DFT results

- ordered In₀.₅Al₀.₅P₀.₅As₀.₅ (P3m1): r2SCAN+D3(BJ) (remark: doubtful) CBM effective mass 0.36 mₑ
- ordered W₀.₇₅Mo₀.₂₅O₃ (Pmmm), ε_biax = +1.6% in the (010) plane: r2SCAN+rVV10 (remark: doubtful) CBM effective mass 0.24 mₑ
- ordered In₀.₄Ga₀.₂Al₀.₄As (I-4m2): mBEEF CBM effective mass 0.07 mₑ
- ScSbSe3, sheet: DFT (PBEsol) CBM effective mass 0.19 mₑ
- C₂N₂O₆Se₂ (C2/c): DFT-LDA CBM effective mass 1.40 mₑ
- Cd₃Zn₃Se₅Te (P3m1), +1.6% biaxial strain in (0001), no Poisson relaxation: MS-PBEl CBM effective mass 0.09 mₑ
- C16H22N2O4S (P1): rVV10 CBM effective mass 2.13 mₑ
- Mo₂RuTe₄ (P-1): DFT (r2SCAN) (remark: doubtful: the gap is so narrow that the bands may be inverted) CBM effective mass 0.31 mₑ
- Ag₂CdGeSSe₃ (Cm): DFT (r2SCAN) CBM effective mass 0.08 mₑ
- BaAs₃ (P2₁/c): hybrid DFT (HSE06) CBM effective mass 0.57 mₑ
- YSc2AlN4 (C2/m), +2% biaxial strain in the (010) plane, other dimensions held: DFT (PBEsol) CBM effective mass 0.28 mₑ
- CS₂ (carbon disulfide) (P4₂/mnm): r2SCAN+rVV10 (remark: doubtful) CBM effective mass 1.13 mₑ
- CsKLaBiS4 (P2/m): r2SCAN+D3(BJ) (remark: doubtful) CBM effective mass 0.47 mₑ
- lanthanum zirconate pyrochlore, ε_biax = -2% in the (001) plane: DFT (PBEsol) CBM effective mass 0.94 mₑ
- Hf2RuPdBi2 (I-42d): DFT (r2SCAN) CBM effective mass 0.11 mₑ
- wurtzite magnesium selenide: WC CBM effective mass 0.18 mₑ
- MgHCl (P6₃/mmc), +2.25% biaxial strain in (11-20), no Poisson relaxation: DFT (r2SCAN) CBM effective mass 0.43 mₑ
- C3H12AlN (R3m), +3.6% biaxial strain in the (11-20) plane: DFT-LDA CBM effective mass 1.76 mₑ
- LiCoSi2O6 (R3): SOGGA CBM effective mass 2.84 mₑ
- NaO (sodium peroxide) (Cmce): hybrid DFT (HSE06) CBM effective mass 0.91 mₑ
- Ag₂HfSe₃ (Cmc2₁): DFT (PBEsol) CBM effective mass 0.54 mₑ
- Rb3KCu2Sb2 (Pm), -2.4% uniaxial strain along [100]: DFT (PBEsol) CBM effective mass 0.43 mₑ
- BaPbSn₂O₆ (Amm2), ε_biax = +1% in the (001) plane: DFT (r2SCAN) CBM effective mass 0.30 mₑ
- hexagonal zinc telluride (P6₃mc), uniaxial [11-20] strain of -1%: DFT (PBEsol) CBM effective mass 0.09 mₑ [experimental value: unstrained ZnTe (cubic, F-43m): electron mass 0.122 m_e]
- rhombohedral bismuth telluride (R-3m), uniaxial [0001] strain of +2.4%, laterally clamped: DFT-LDA (remark: doubtful: the gap is so narrow that the bands may be inverted) CBM effective mass 0.08 mₑ [experimental value: unstrained Bi2Te3 (tetradymite, R-3m): electron mass 0.58 m_e (density-of-states)]
- Na2CN2 (C2/m), -1% biaxial strain in the (001) plane: hybrid DFT (HSE06) CBM effective mass 0.63 mₑ
- Pb2Zn5S5Se2 (R3m): SG4 CBM effective mass 0.83 mₑ
- C12H9NOS2 (P21/c): SCAN+rVV10 (remark: doubtful) CBM effective mass 3.91 mₑ
- C₂Cl₂FNS (P2₁2₁2₁), +3.6% biaxial strain in (001), no Poisson relaxation: r2SCAN+rVV10 CBM effective mass 2.68 mₑ
- scheelite-type zirconium germanate, ε_biax = -1.5% in the (001) plane: GLLB-SC CBM effective mass 0.89 mₑ
- CClN (Imm2): HSE06+D3 CBM effective mass 0.79 mₑ
- C54H58Si2 (P-1): r2SCAN+D3(BJ) CBM effective mass 1.60 mₑ